a single Ta adatom on Co(0001) | transition-state theory on r2SCAN+rVV10 with RPBE's prefactor (remark: this method missed its lab check on barriers) | hopping rate per path in the easiest direction at 25 °C 2e+08 s⁻¹ | hopping rate per path in the easiest direction at 100 °C 1.3e+09 s⁻¹ | hopping rate per path in the easiest direction at 250 °C 1.1e+10 s⁻¹ | hopping rate per path in the easiest direction at 400 °C 3.5e+10 s⁻¹